Relaxed structures from a DFT study of interstitial C near the interface of nitrided SiO2 on 4H-SiC(11-20)

They can include metastable forms and reference structures, such as a clean host or a free molecule. Learned potentials proposed many of the starting structures, and made any amorphous part.

A periodic cell (C69H4N12O60Si107), relaxed in r2SCAN:
252
Lattice="10.6618 0 0 0 10.0772 0 0.2082 1.0451 27.3764" pbc="T T T"
C 2.81 2.182 0.508
N 6.66 4.322 0.546
Si 2.661 0.209 0.607
Si 1.023 2.935 0.615
Si 8.131 0.288 0.736
Si 6.442 2.629 0.678
Si 9.98 5.385 0.704
C 6.363 9.681 0.693
N 0.931 4.694 0.84
Si 0.946 7.881 0.79
Si 6.112 7.861 0.814
N 8.014 2.003 0.894
N 10.027 7.142 0.897
N 1.036 9.647 0.852
N 4.477 7.309 1.072
C 4.65 5.858 1.318
C 0.121 2.166 2.12
Si 3.693 2.887 2.114
C 8.949 4.68 2.119
C 3.671 4.862 2.135
Si 7.091 5.276 2.075
C 7.22 7.173 2.134
Si 0.127 0.276 2.186
Si 5.415 0.297 2.196
C 5.437 2.187 2.183
Si 8.985 2.783 2.157
Si 1.862 5.359 2.186
Si 9.002 7.789 2.192
C 9.033 9.677 2.187
C 3.625 9.788 2.164
C 1.854 7.239 2.265
Si 3.577 7.934 2.357
Si 2.753 0.343 3.723
Si 8.11 0.273 3.731
C 8.117 2.175 3.73
C 2.773 2.251 3.676
Si 0.979 2.823 3.704
Si 6.325 2.801 3.73
C 0.981 4.706 3.732
C 6.303 4.679 3.696
Si 9.845 5.308 3.711
Si 4.538 5.358 3.729
Si 6.313 7.828 3.73
C 6.322 9.726 3.718
C 4.525 7.249 3.824
C 9.841 7.209 3.765
Si 0.954 7.852 3.785
C 0.982 9.755 3.758
Si 7.193 5.315 5.243
Si 0.091 0.295 5.288
Si 5.426 0.287 5.266
C 0.099 2.188 5.26
C 5.424 2.18 5.261
Si 3.65 2.831 5.258
Si 8.979 2.8 5.274
C 3.644 4.709 5.28
C 8.969 4.686 5.262
Si 1.863 5.329 5.279
C 1.861 7.227 5.303
C 7.192 7.212 5.271
Si 8.965 7.835 5.289
Si 3.637 7.861 5.326
C 8.977 9.727 5.28
C 3.64 9.758 5.268
Si 2.751 0.298 6.816
Si 8.084 0.284 6.815
C 2.753 2.191 6.803
C 8.084 2.178 6.816
Si 0.975 2.809 6.809
Si 6.305 2.806 6.803
C 0.97 4.695 6.816
C 6.304 4.695 6.799
Si 4.525 5.33 6.817
Si 9.856 5.322 6.808
C 9.857 7.216 6.824
Si 0.97 7.845 6.831
Si 6.303 7.84 6.811
C 0.975 9.736 6.831
C 6.307 9.73 6.807
C 4.526 7.228 6.85
C 5.412 2.182 8.34
Si 7.19 5.323 8.343
C 7.194 7.216 8.345
Si 5.415 10.364 8.343
C 0.082 2.178 8.351
Si 3.635 2.807 8.353
Si 8.966 2.8 8.359
C 3.635 4.695 8.357
C 8.965 4.688 8.351
Si 1.856 5.323 8.355
C 1.862 7.218 8.36
Si 3.638 7.846 8.376
Si 8.97 7.838 8.356
C 3.635 9.737 8.36
C 8.971 9.728 8.358
Si 0.085 10.362 8.37
C 2.739 2.178 9.904
C 8.07 2.175 9.902
Si 0.959 2.795 9.898
Si 6.293 2.803 9.88
C 0.963 4.683 9.893
C 6.298 4.692 9.887
Si 4.523 5.322 9.893
Si 9.847 5.314 9.895
C 4.533 7.219 9.911
C 9.862 7.209 9.89
Si 0.978 7.835 9.894
Si 6.31 7.84 9.883
C 0.972 9.725 9.922
C 6.303 9.729 9.876
Si 2.748 10.359 9.907
Si 8.081 10.358 9.895
C 5.407 2.185 11.415
C 10.729 2.166 11.437
Si 3.617 2.802 11.449
C 3.642 4.694 11.433
C 8.947 4.677 11.443
Si 1.855 5.304 11.427
Si 7.174 5.322 11.431
C 1.871 7.211 11.417
C 7.2 7.219 11.415
Si 8.987 7.835 11.425
C 8.963 9.728 11.439
Si 5.422 10.36 11.408
Si 8.944 2.783 11.456
Si 3.652 7.836 11.451
C 3.634 9.733 11.454
Si 10.741 10.345 11.472
C 2.689 2.177 13.033
C 8.042 2.159 13.036
Si 0.913 2.753 13.008
Si 6.273 2.804 12.974
C 0.951 4.658 12.977
C 6.287 4.694 13.013
Si 4.502 5.323 12.995
Si 9.863 5.316 12.958
C 4.574 7.206 13.017
C 9.908 7.203 12.959
Si 1.015 7.821 12.971
Si 6.34 7.83 12.974
C 6.314 9.726 12.95
Si 8.091 10.331 13.005
Si 2.727 10.37 13.002
C 0.972 9.709 13.074
N 2.031 7.136 14.239
N 10.597 2.031 14.326
N 5.247 2.172 14.254
N 3.512 4.656 14.313
N 7.341 7.168 14.277
N 9.026 9.609 14.346
Si 1.901 5.401 14.411
Si 8.954 7.846 14.438
Si 5.367 10.485 14.369
Si 9.012 2.793 14.535
Si 3.664 2.902 14.463
C 9.015 4.697 14.549
Si 7.256 5.409 14.466
Si 3.606 7.851 14.477
C 3.669 9.716 14.481
Si 10.617 10.352 14.557
H 3.16 10.074 15.386
O 6.356 10.131 15.588
O 0.937 5.183 15.733
H 8.429 2.296 15.801
O 6.466 4.96 15.809
O 9.657 7.137 15.752
Si 9.996 5.526 15.92
O 4.189 7.332 15.904
O 3.159 2.534 15.988
O 0.453 9.882 16.069
O 4.153 4.684 17.139
Si 5.736 5.059 17.23
Si 6.388 10.013 17.168
Si 3.34 3.315 17.414
O 9.559 5.078 17.418
Si 4.627 7.603 17.431
O 5.115 9.132 17.625
O 7.746 9.293 17.6
Si 0.508 9.954 17.702
O 6.434 1.405 17.789
O 5.826 6.572 17.782
O 0.337 1.432 18.08
O 1.901 3.541 18.088
O 6.412 4.002 18.245
O 1.927 9.436 18.286
O 4.232 2.495 18.505
O 3.405 7.337 18.456
O 10.059 9.121 18.562
Si 5.84 2.565 18.713
Si 0.92 2.619 18.987
Si 9.884 5.01 18.998
Si 8.508 9.246 19.015
Si 2.725 8.501 19.345
O 10.318 3.516 19.44
O 0.448 6.019 19.352
O 7.878 7.99 19.818
O 8.631 5.466 19.932
O 8.242 10.553 19.947
O 3.93 9.307 20.06
O 1.763 2.036 20.235
O 6.312 2.33 20.227
O 1.787 7.892 20.522
Si 0.658 6.772 20.773
Si 8.436 6.838 20.792
Si 7.197 1.19 20.963
O 9.897 7.397 21.25
Si 4.536 9.764 21.479
O 6.115 10.155 21.475
Si 2.254 1.724 21.725
O 3.683 0.995 21.871
O 1.014 5.705 21.947
O 8.07 1.927 22.116
O 7.482 6.578 22.067
O 1.097 10.897 22.426
O 4.296 8.545 22.52
O 2.459 3.077 22.591
O 9.728 4.035 22.777
O 7.037 4.165 22.984
Si 8.346 3.198 23.09
Si 0.203 5.137 23.233
Si 6.837 5.744 23.309
O 5.287 6.25 23.535
Si 4.901 7.828 23.823
O 10.135 6.341 24.012
Si 0.898 10.735 24.025
O 6.369 8.438 24.079
Si 2.216 3.272 24.178
O 1.301 4.592 24.295
O 10.006 10.495 24.35
O 1.904 9.592 24.537
O 8.535 2.614 24.597
O 7.644 5.931 24.724
O 1.344 2.038 24.753
O 3.599 3.324 25.006
O 3.985 8.198 25.13
Si 8.847 1.149 25.209
Si 9.071 6.582 25.186
O 7.455 10.388 25.191
O 8.777 8.169 25.264
Si 7.3 8.796 25.319
Si 2.853 9.192 25.786
O 4.521 5.328 26.305
Si 4.18 3.712 26.462
O 9.579 6.039 26.609
O 3.402 10.533 26.599
O 6.588 8.168 26.688
O 9.249 1.131 26.766
O 5.706 3.154 26.777
H 0.478 3.656 26.767
O 1.901 8.395 26.817
H 6.063 11.081 27.17
Si 5.508 6.111 27.3

A periodic cell (C69H4N12O60Si107), relaxed in r2SCAN:
252
Lattice="10.6618 0 0 0 10.0772 0 0.2082 1.0451 27.3764" pbc="T T T"
C 2.494 1.891 0.415
Si 2.493 0.048 0.471
Si 0.839 2.817 0.602
Si 7.984 0.466 0.718
Si 6.244 2.971 0.746
Si 9.948 5.345 0.681
Si 4.654 5.414 0.707
Si 6.211 7.908 0.709
C 6.269 9.78 0.696
N 6.3 4.734 0.831
N 4.64 7.179 0.847
Si 0.892 7.757 0.758
N 0.909 9.502 0.839
N 7.83 2.207 0.909
N 0.89 4.584 0.854
N 9.975 7.088 0.916
C 4.174 3.474 1.633
Si 3.265 2.107 2.086
C 10.653 2.1 2.142
C 8.938 4.671 2.138
C 3.548 9.713 2.11
C 8.917 9.711 2.15
Si 0.029 0.203 2.162
Si 5.328 0.324 2.177
C 5.322 2.293 2.248
Si 8.874 2.79 2.187
C 3.734 4.814 2.197
Si 1.871 5.236 2.186
Si 7.184 5.338 2.187
C 1.881 7.127 2.205
C 7.189 7.224 2.165
Si 3.647 7.772 2.182
Si 8.96 7.803 2.182
Si 8.04 0.273 3.729
Si 0.868 2.736 3.724
C 0.951 4.626 3.736
Si 9.829 5.28 3.721
C 9.817 7.178 3.749
Si 0.942 7.763 3.744
Si 6.285 7.846 3.73
C 0.886 9.647 3.74
C 6.243 9.752 3.712
Si 2.645 0.149 3.769
C 2.61 2.032 3.777
C 8.032 2.17 3.762
Si 6.255 2.817 3.788
C 6.303 4.702 3.758
Si 4.534 5.344 3.77
C 4.513 7.232 3.767
Si 10.689 0.236 5.285
Si 5.369 0.263 5.275
C 10.68 2.132 5.283
C 5.359 2.156 5.295
Si 3.585 2.76 5.257
Si 8.915 2.773 5.298
C 3.608 4.651 5.27
C 8.941 4.663 5.277
Si 1.829 5.27 5.278
Si 7.17 5.309 5.29
C 1.832 7.168 5.284
C 7.162 7.207 5.275
Si 3.61 7.801 5.299
Si 8.939 7.809 5.284
C 3.595 9.681 5.286
C 8.913 9.698 5.274
C 2.703 2.146 6.813
C 8.028 2.148 6.835
Si 0.924 2.763 6.817
Si 6.254 2.778 6.832
C 0.938 4.651 6.82
C 6.272 4.666 6.824
Si 4.49 5.281 6.823
Si 9.827 5.29 6.818
C 4.494 7.176 6.83
C 9.825 7.184 6.822
Si 0.94 7.8 6.819
Si 6.268 7.813 6.816
C 0.929 9.691 6.826
C 6.256 9.702 6.811
Si 2.702 10.328 6.825
Si 8.035 10.331 6.821
C 7.161 7.187 8.348
C 5.367 2.149 8.36
C 10.702 2.141 8.36
Si 3.591 2.769 8.364
Si 8.925 2.768 8.372
C 3.6 4.656 8.36
C 8.933 4.657 8.358
Si 1.823 5.285 8.358
Si 7.158 5.294 8.361
C 1.829 7.18 8.353
Si 3.604 7.806 8.367
Si 8.938 7.807 8.357
C 3.596 9.698 8.363
C 8.93 9.697 8.359
Si 5.373 10.332 8.353
Si 10.706 10.325 8.374
C 2.703 2.144 9.913
C 8.034 2.145 9.914
Si 0.923 2.762 9.905
Si 6.257 2.773 9.895
C 0.932 4.652 9.896
C 6.268 4.662 9.897
Si 4.492 5.29 9.897
Si 9.818 5.284 9.901
C 4.502 7.188 9.905
C 9.831 7.18 9.89
Si 0.948 7.803 9.893
Si 6.279 7.811 9.887
C 0.937 9.693 9.924
C 6.269 9.699 9.881
Si 2.713 10.325 9.914
Si 8.047 10.328 9.903
C 10.698 2.138 11.444
C 5.375 2.157 11.426
C 8.919 4.65 11.447
C 3.614 4.666 11.434
Si 1.828 5.276 11.429
Si 7.146 5.295 11.438
C 1.843 7.184 11.416
C 7.172 7.192 11.416
Si 8.959 7.808 11.428
C 8.934 9.7 11.445
Si 5.392 10.332 11.417
Si 3.586 2.774 11.458
Si 8.914 2.755 11.466
Si 3.624 7.808 11.452
C 3.604 9.705 11.459
Si 10.711 10.317 11.481
C 8.015 2.135 13.045
C 2.662 2.153 13.04
Si 0.886 2.731 13.013
Si 6.246 2.779 12.984
C 0.928 4.635 12.976
C 6.263 4.669 13.015
Si 4.478 5.298 12.998
Si 9.841 5.292 12.96
C 4.549 7.181 13.018
C 9.884 7.18 12.959
Si 0.991 7.798 12.976
Si 6.315 7.806 12.978
C 6.289 9.701 12.955
Si 2.702 10.345 13.011
Si 8.067 10.307 13.017
C 0.947 9.686 13.084
N 2.011 7.114 14.24
N 10.571 2.016 14.327
N 5.221 2.149 14.261
N 3.489 4.634 14.312
N 7.32 7.145 14.278
Si 1.879 5.378 14.412
Si 8.934 7.825 14.442
N 9.01 9.588 14.355
Si 5.345 10.462 14.378
Si 8.988 2.776 14.541
Si 3.639 2.882 14.472
C 8.998 4.677 14.546
Si 7.241 5.384 14.464
Si 3.587 7.828 14.487
C 3.647 9.694 14.488
Si 10.598 10.341 14.577
H 3.139 10.05 15.394
O 6.35 10.114 15.583
O 0.918 5.159 15.729
O 9.645 7.117 15.75
H 8.409 2.281 15.809
O 6.467 4.911 15.801
Si 9.979 5.505 15.922
O 4.177 7.32 15.913
O 3.136 2.53 15.998
O 0.445 9.932 16.099
O 4.17 4.679 17.127
Si 5.755 5.037 17.228
Si 6.407 10.003 17.166
Si 3.342 3.323 17.417
O 9.546 5.057 17.415
Si 4.657 7.581 17.434
O 5.149 9.107 17.627
O 7.785 9.314 17.584
O 5.872 6.557 17.747
Si 0.565 9.962 17.736
O 6.43 1.399 17.776
O 1.917 3.592 18.097
O 0.491 1.417 18.212
O 6.42 3.985 18.25
O 1.976 9.36 18.246
O 4.231 2.489 18.495
O 3.47 7.297 18.492
O 10.095 9.141 18.568
Si 5.839 2.55 18.714
Si 9.885 5.008 18.996
Si 8.542 9.269 19.006
Si 0.993 2.679 19.068
O 0.455 6.016 19.33
O 10.327 3.519 19.443
Si 2.767 8.471 19.351
O 7.92 8.01 19.8
O 8.63 5.479 19.913
O 8.275 10.581 19.927
O 3.944 9.317 20.059
O 6.306 2.309 20.224
O 1.877 2.281 20.358
O 1.816 7.87 20.517
Si 0.688 6.748 20.762
Si 8.459 6.853 20.779
Si 7.215 1.183 20.956
O 9.931 7.375 21.244
O 6.165 10.116 21.444
Si 4.574 9.768 21.473
O 3.784 1.038 21.849
Si 2.422 1.893 21.82
O 1.064 5.667 21.917
O 7.488 6.63 22.04
O 8.066 1.935 22.113
O 1.219 1.035 22.502
O 4.316 8.564 22.519
O 9.689 4.088 22.606
O 2.784 3.166 22.757
O 7.012 4.205 22.89
Si 8.332 3.264 23.01
Si 0.194 5.096 23.169
Si 6.849 5.772 23.274
O 5.31 6.271 23.509
Si 4.922 7.831 23.822
O 10.189 6.314 23.972
O 6.352 8.502 24.114
Si 1.053 10.848 24.088
Si 2.378 3.386 24.32
O 1.161 4.441 24.268
O 1.844 9.509 24.489
O 10.16 10.767 24.451
O 8.574 2.806 24.552
O 7.689 5.949 24.66
O 1.747 1.996 24.887
O 7.586 10.515 24.945
O 8.889 8.227 25.004
Si 9.1 6.626 25.101
O 3.932 8.107 25.08
Si 8.891 1.354 25.174
Si 7.451 8.934 25.181
O 3.553 3.845 25.288
Si 2.772 9.034 25.72
O 9.543 6.104 26.574
O 3.332 10.326 26.582
O 6.998 8.483 26.657
O 9.124 1.343 26.77
O 5.615 3.51 26.808
H 0.21 3.644 26.788
O 4.106 5.8 26.782
O 1.799 8.261 26.763
Si 4.051 4.117 26.852
H 5.948 1.073 27.168

A periodic cell (C69H4N12O60Si107), relaxed in r2SCAN:
252
Lattice="10.6618 0 0 0 10.0772 0 0.2082 1.0451 27.3764" pbc="T T T"
Si 2.627 0.265 0.524
C 2.731 2.198 0.527
Si 0.969 2.916 0.626
Si 8.04 0.411 0.71
Si 9.999 5.389 0.663
Si 6.238 7.824 0.69
Si 0.96 7.868 0.721
C 6.334 9.693 0.674
Si 6.282 2.871 0.77
Si 4.617 5.325 0.837
N 10.06 7.144 0.834
N 1.021 9.635 0.808
N 7.87 2.161 0.895
N 6.235 4.625 0.897
N 0.927 4.667 0.853
N 4.654 7.094 0.968
C 7.34 7.147 2.043
C 3.594 9.793 2.033
Si 0.099 0.249 2.148
C 0.071 2.134 2.118
C 8.986 4.654 2.104
Si 9.055 7.799 2.116
Si 3.558 7.945 2.067
C 8.995 9.697 2.129
Si 5.39 0.266 2.157
C 5.371 2.137 2.226
Si 3.603 2.748 2.194
Si 8.942 2.768 2.163
Si 1.867 5.291 2.217
Si 7.222 5.257 2.184
C 1.861 7.176 2.188
C 3.635 4.644 2.271
Si 6.554 7.75 3.629
Si 2.715 0.239 3.69
Si 8.1 0.215 3.714
C 2.7 2.123 3.718
C 8.111 2.096 3.736
Si 6.329 2.688 3.747
Si 0.932 2.758 3.717
C 6.407 4.529 3.743
C 0.953 4.651 3.745
Si 9.841 5.276 3.719
C 9.84 7.179 3.723
C 6.295 9.637 3.687
C 0.946 9.684 3.727
C 3.971 7.559 3.769
Si 0.948 7.79 3.752
Si 4.623 5.07 3.865
C 5.069 6.789 3.893
Si 0.066 0.233 5.279
C 0.065 2.125 5.272
C 5.384 2.092 5.268
Si 3.589 2.711 5.288
Si 8.953 2.741 5.283
C 3.579 4.591 5.324
C 8.964 4.631 5.272
Si 7.187 5.249 5.281
Si 1.808 5.256 5.303
C 7.244 7.152 5.274
Si 8.989 7.784 5.292
C 3.572 9.715 5.285
C 8.955 9.669 5.273
Si 5.385 10.264 5.255
C 1.683 7.148 5.361
Si 3.379 7.839 5.425
C 2.7 2.124 6.84
C 8.043 2.121 6.819
Si 0.929 2.748 6.828
Si 6.261 2.74 6.809
C 0.93 4.629 6.841
C 6.264 4.637 6.814
Si 4.482 5.269 6.82
Si 9.821 5.262 6.829
C 4.451 7.169 6.816
Si 6.254 7.776 6.773
C 0.922 9.678 6.842
C 6.266 9.661 6.798
Si 2.693 10.326 6.842
Si 8.045 10.3 6.809
C 9.791 7.154 6.86
Si 0.87 7.787 6.882
C 5.369 2.123 8.347
C 7.123 7.159 8.338
Si 5.372 10.304 8.341
C 10.695 2.122 8.365
Si 8.918 2.745 8.368
Si 3.594 2.754 8.372
C 3.596 4.642 8.369
C 8.918 4.632 8.362
Si 1.816 5.266 8.371
Si 7.142 5.267 8.356
C 1.813 7.162 8.377
Si 3.589 7.788 8.382
Si 8.897 7.783 8.368
C 3.592 9.678 8.368
C 8.918 9.673 8.361
Si 10.694 10.309 8.381
C 2.695 2.127 9.917
C 8.025 2.124 9.911
Si 0.914 2.744 9.909
Si 6.249 2.751 9.888
C 0.919 4.632 9.905
C 6.254 4.639 9.897
Si 4.48 5.27 9.903
Si 9.802 5.263 9.902
C 4.485 7.167 9.915
C 9.809 7.159 9.895
Si 0.928 7.784 9.907
Si 6.258 7.789 9.882
C 0.926 9.675 9.929
C 6.257 9.677 9.878
Si 2.704 10.307 9.916
Si 8.034 10.308 9.901
C 5.363 2.138 11.421
C 10.686 2.119 11.446
C 3.6 4.648 11.441
C 8.904 4.63 11.449
Si 1.813 5.258 11.435
Si 7.131 5.276 11.435
C 1.825 7.165 11.427
C 7.154 7.172 11.414
Si 8.941 7.789 11.43
C 8.92 9.681 11.444
Si 5.378 10.313 11.412
Si 8.901 2.736 11.464
Si 3.574 2.756 11.46
Si 3.607 7.79 11.457
C 3.591 9.687 11.462
Si 10.697 10.3 11.481
C 2.647 2.136 13.044
C 8 2.117 13.042
Si 0.871 2.714 13.015
Si 6.232 2.763 12.978
C 0.912 4.617 12.981
C 6.247 4.652 13.014
Si 4.462 5.282 13
Si 9.825 5.274 12.96
C 4.532 7.164 13.02
C 9.867 7.162 12.962
Si 0.974 7.78 12.982
Si 6.298 7.789 12.974
C 6.273 9.684 12.952
Si 2.686 10.329 13.011
Si 8.05 10.29 13.012
C 0.931 9.669 13.084
N 1.994 7.099 14.248
N 10.554 1.999 14.328
N 5.206 2.135 14.256
N 3.473 4.619 14.317
N 7.303 7.131 14.274
Si 1.863 5.363 14.415
Si 8.915 7.81 14.44
N 8.99 9.572 14.351
Si 5.33 10.449 14.372
Si 8.97 2.758 14.539
Si 3.626 2.866 14.471
C 8.978 4.66 14.546
Si 7.223 5.372 14.46
Si 3.571 7.814 14.485
C 3.633 9.68 14.488
Si 10.579 10.324 14.567
H 3.125 10.036 15.394
O 6.338 10.114 15.58
O 0.897 5.146 15.732
H 8.39 2.264 15.807
O 6.441 4.92 15.801
O 9.622 7.103 15.751
Si 9.958 5.492 15.916
O 4.167 7.314 15.912
O 3.134 2.515 16.002
O 0.424 9.899 16.085
O 4.143 4.683 17.129
Si 5.727 5.047 17.226
Si 6.389 10.014 17.162
Si 3.325 3.321 17.414
O 9.517 5.043 17.408
Si 4.633 7.592 17.431
O 5.133 9.115 17.624
O 7.772 9.338 17.585
Si 0.524 9.973 17.716
O 6.402 1.409 17.776
O 5.837 6.562 17.762
O 0.387 1.443 18.137
O 1.888 3.584 18.074
O 6.399 3.998 18.245
O 1.953 9.433 18.25
O 4.211 2.505 18.511
O 3.427 7.335 18.474
O 10.077 9.142 18.574
Si 5.82 2.565 18.713
Si 0.941 2.669 19.015
Si 9.862 5.023 18.986
Si 8.522 9.283 19.009
O 0.421 6.054 19.298
Si 2.74 8.517 19.334
O 10.317 3.543 19.451
O 7.877 8.027 19.795
O 8.608 5.494 19.906
O 8.267 10.595 19.937
O 3.929 9.34 20.051
O 6.303 2.337 20.221
O 1.829 2.18 20.269
O 1.778 7.92 20.493
Si 0.653 6.796 20.724
Si 8.426 6.868 20.766
Si 7.208 1.212 20.955
O 9.895 7.41 21.221
O 6.146 10.152 21.441
Si 4.561 9.792 21.462
Si 2.369 1.865 21.744
O 3.754 1.054 21.846
O 1.033 5.714 21.875
O 7.466 6.627 22.033
O 8.055 1.968 22.114
O 1.183 1.017 22.462
O 4.313 8.586 22.511
O 2.678 3.198 22.618
O 9.676 4.129 22.624
O 7 4.223 22.944
Si 8.327 3.285 23.028
Si 0.176 5.167 23.141
Si 6.848 5.802 23.297
O 5.314 6.32 23.561
Si 4.971 7.905 23.816
O 10.178 6.384 23.948
O 6.435 8.546 23.997
Si 1.048 10.876 24.057
Si 2.334 3.431 24.184
O 1.193 4.555 24.226
O 10.163 10.738 24.431
O 1.938 9.614 24.49
O 8.6 2.799 24.556
O 7.703 5.991 24.67
O 1.687 2.086 24.812
O 7.582 10.532 24.999
O 3.605 3.837 25.079
Si 9.114 6.665 25.112
O 4.061 8.28 25.114
O 8.901 8.266 25.068
Si 8.915 1.345 25.179
Si 7.441 8.943 25.171
Si 2.893 9.224 25.731
Si 4.056 4.077 26.611
O 9.579 6.115 26.564
O 6.852 8.407 26.571
O 3.412 10.559 26.563
O 9.194 1.332 26.764
O 5.601 3.527 26.814
H 0.416 3.656 26.776
O 1.959 8.404 26.769
O 4.134 5.698 26.881
H 6.008 11.075 27.153
